MgZnSe2 [Cmmm], 1:1 superlattice by r2SCAN → electron effective mass m* 0.18 m_0
Cs2LaReN4 [I-4] by PBEsol → electron effective mass m* 0.56 m_0
Ba2HFI2 [P21/m], 2:2 superlattice by LDA → electron effective mass m* 0.48 m_0
RbCuC2 [P4/mmm] by r2SCAN → electron effective mass m* 0.48 m_0